Computed values

unmodified (001) face of monoclinic-phase HfO<sub>2</sub>, etch step (*Cl)3(*O)(*OH)HfCl → the surface without it + HfCl4(g) (HfCl4 leaving; once the site has reacted with 4 HCl), 1.06 nm² cell by HSE06-D3(BJ)//r²SCAN+rVV10 (remark: not checked against measurements; the surface is metastable, as it has a lower form) -> reaction energy (to the separated products) 1.94 eV, desorption energy of the gaseous product 2.93 eV
HBr* → Br* + H* on Si-terminated NbSi<sub>2</sub>(10-12) by RPBE//rev-vdW-DF2 (remark: not checked against measurements) -> reaction energy (each species adsorbed separately) -1.49 eV
MoO(OH)* → Mo(OH)* + O* on the Mo/N-terminated β-Mo<sub>2</sub>N(001) surface by rev-vdW-DF2 (remark: this method puts whole depositions too far uphill) -> reaction energy (each species adsorbed separately) 1.43 eV
a-SiO<sub>2</sub> with a surface OH coverage of 4.1 per nm², reaction Ru(PhEt)(Et-chd) → Ru(PhEt)* + Et-chd (Ru(PhEt)(Et-chd) = (1-ethyl-1,4-cyclohexadiene)(ethylbenzene)ruthenium) at a full inhibitor layer of bis(dimethylamino)dimethylsilane (bound by SiMe2(NMe2)2 + H* → SiC4H12N* + C2H7N; 2.1 per nm²), less one molecule per cell,, 1.45 nm² cell by HSE06-D3(BJ)//r²SCAN+rVV10 (remark: not checked against measurements; one patch of a glass that a learned potential made; other bonds change too; the reference layer relaxed to a lower form; the slab has a lower form) -> reaction energy (from the separated reactants to the adsorbed products) 0.88 eV, reaction energy (from the separated reactants to the separated products) 2.28 eV
otherwise hydrogen-covered silicon (001)-(2×1) surface, reaction PH2* + H* → PH* + H2(g) (elimination from an adsorbed fragment; the group's H leaves with the other site's H) at the two atoms of one dimer (Ge-PH2 and Ge-H), 2.36 nm² cell by HSE06-D3(BJ)//r²SCAN+rVV10 (remark: not checked against measurements; its electronic state is in doubt; the path's product lies well above the lowest) -> reaction energy (to the separated products) 2.18 eV, desorption energy of the gaseous product 0.05 eV
surface reaction MoOCl<sub>4</sub>_ads + Si_ads → MoOCl<sub>3</sub>_ads + SiCl_ads on Si-terminated tetragonal MoSi<sub>2</sub>(112) by r²SCAN+rVV10//rev-vdW-DF2 (remark: this method puts whole depositions too far uphill; the surface itself rearranges) -> reaction energy (each species adsorbed separately) -0.94 eV
the reaction MoF2* → MoF* + F* on Mo(110) precovered with 6.2 O per nm², 1.12 nm² cell by rev-vdW-DF2 (remark: this method puts whole depositions too far uphill; the layer rearranges into a higher form than its reference, and a lower one may exist) -> reaction energy (each species adsorbed separately) 0.03 eV
the reaction cyclo[CCCHCHCH]* → CCHCHCHC* on Al/Ir-terminated IrAl(110) by optB88-vdW//rev-vdW-DF2 (remark: not checked against measurements) -> reaction energy (each species adsorbed separately) -0.27 eV
reaction NH<sub>3</sub>* + F* → NH<sub>2</sub>* + HF* on the Ni/Si-terminated NiSi(111) surface by optB88-vdW//rev-vdW-DF2 (remark: not checked against measurements) -> reaction energy (each species adsorbed separately) 1.63 eV
surface reaction Al(CH<sub>3</sub>)<sub>2</sub>ClF_ads → Al(CH<sub>3</sub>)ClF_ads + CH<sub>3</sub>_ads on Al<sub>3</sub>Ta(110), Al termination by optB88-vdW//rev-vdW-DF2 (remark: this method puts whole depositions too far uphill) -> reaction energy (each species adsorbed separately) -0.12 eV
elementary step cyclo[C(CH<sub>2</sub>CH<sub>3</sub>)(SiI<sub>2</sub>)CHCHCHCH]* ⟶ cyclo[C(CH<sub>2</sub>CH<sub>3</sub>)(SiI)CHCHCHCH]* + I* on the Ru/Si-terminated (110) facet of RuSi in the CsCl structure by r²SCAN+rVV10//rev-vdW-DF2 (remark: not checked against measurements) -> reaction energy (each species adsorbed separately) -0.35 eV
amorphous Al2O3 with 7.2 OH per nm², reaction O-H* + Ru(EtCp)(dmpd) → O-Ru(EtCp)* + Hdmpd (Ru(EtCp)(dmpd) = (2,4-dimethylpentadienyl)(ethylcyclopentadienyl)ruthenium), 1.11 nm² cell by HSE06-D3(BJ)//r²SCAN+rVV10 (remark: not checked against measurements; one patch of a glass that a learned potential made; the slab has a lower form) -> reaction energy (from the separated reactants to the adsorbed products) -0.26 eV, reaction energy (from the separated reactants to the separated products) 0.59 eV, desorption energy of the gaseous product 0.85 eV
the reaction Al(CH3)Cl2* → AlCl2* + CH3* on Ni(111) by RPBE//rev-vdW-DF2 (remark: this method puts whole depositions too far uphill; a bond is so stretched that an adsorbate may be little more than its pieces) -> reaction energy (each species adsorbed separately) -0.07 eV
Si(100)-(2×1) with H-Si-Si-H surface dimers (one H per dimer atom), reaction Si-H* + Si(nPr)(OMe)3 → Si-OMe* + SiH(nPr)(OMe)2 (Si(nPr)(OMe)3 = trimethoxy(propyl)silane), 1.18 nm² cell by r²SCAN+rVV10 (remark: not checked against measurements) -> reaction energy (from the separated reactants to the adsorbed products) -0.08 eV, reaction energy (from the separated reactants to the separated products) 0.34 eV, desorption energy of the gaseous product 0.42 eV
decomposition step of surface-bound cyclic CH<sub>2</sub>CH<sub>2</sub>CH<sub>2</sub>CH<sub>2</sub>CH<sub>2</sub> to cyclic CH<sub>2</sub>CH<sub>2</sub>CH<sub>2</sub>CH<sub>2</sub>CH plus adsorbed H on Cu(111) by rev-vdW-DF2 (remark: not checked against measurements) -> reaction energy (each species adsorbed separately) 0.95 eV
bare tungsten(110), reaction HfCl4 → HfCl3* + Cl* at a full inhibitor layer of 1,2,4-triazole (bound by triazole → C2H3N3*; 2.7 per nm²), less one molecule per cell,, 1.48 nm² cell by r²SCAN+rVV10 (remark: not checked against measurements) -> reaction energy (from the separated reactants to the adsorbed products) -3.28 eV
SiI<sub>2</sub>CH<sub>3</sub>* → CH<sub>3</sub>* + SiI<sub>2</sub>* on Si-terminated tetragonal WSi<sub>2</sub>(112) by r²SCAN+rVV10//rev-vdW-DF2 (remark: not checked against measurements; a pose with a barely broken bond is lower) -> reaction energy (each species adsorbed separately) -0.39 eV
the reaction CH3CH(CH3)CH2CH(CH3)CH3* → CH3CH(CH3)CH2C(CH3)CH3* + H* on Ru(10-15) by optB88-vdW//rev-vdW-DF2 (remark: not checked against measurements) -> reaction energy (each species adsorbed separately) -0.07 eV
Ge(111) with every top Ge atom bearing a single Cl, etch step (*Ge)GeCl3 → *GeCl + GeCl2(g) (GeCl2 leaving; once the site has reacted with 2 HCl), 1.25 nm² cell by RPBE//r²SCAN+rVV10 (remark: r2SCAN+rVV10 missed its lab check on desorption; includes the strain of a crowded layer) -> reaction energy (to the separated products) -1.59 eV, desorption energy of the gaseous product -0.17 eV
the reaction CHNH2* → CHNH* + H* on Al-terminated γ-TiAl(110) by rev-vdW-DF2 (remark: not checked against measurements) -> reaction energy (each species adsorbed separately) -0.67 eV
cleavage of adsorbed SiHF into adsorbed SiH and one F adatom on the Si-terminated (021) face of TiSi<sub>2</sub> in the C49 structure (lattice constants ordered a < c < b) by r²SCAN+rVV10//rev-vdW-DF2 (remark: not checked against measurements) -> reaction energy (each species adsorbed separately) -0.29 eV
reaction Mo((CH3)3CN)(N(CH3)2)* → Mo((CH3)3CN)* + N(CH3)2* on Si-terminated Mo3Si(110) by optB88-vdW//rev-vdW-DF2 (remark: this method puts whole depositions too far uphill) -> reaction energy (each species adsorbed separately) 0.40 eV
CH<sub>3</sub>C(O)CHC(CH<sub>2</sub>)O + O → CH<sub>2</sub>C(O)CHC(CH<sub>2</sub>)O + OH reaction with all species adsorbed on Rh(211) by RPBE//rev-vdW-DF2 (remark: not checked against measurements) -> reaction energy (each species adsorbed separately) 0.04 eV
clean GaAs(001) with the c(4×4)β reconstruction, reaction Si2H6(g) → SiH3* + SiH3* (dissociative adsorption) at the two atoms of one dimer (bare As and bare As), the dimer is the middle one of its block, 1.28 nm² cell by HSE06-D3(BJ)//r²SCAN+rVV10 (remark: not checked against measurements; other bonds change too) -> reaction energy (from the separated reactants to the product) 0.28 eV
the reaction SiF* + H* → HF* + Si* on Si-terminated PtSi(011) (axes b < a < c) by RPBE//rev-vdW-DF2 (remark: not checked against measurements) -> reaction energy (each species adsorbed separately) 1.79 eV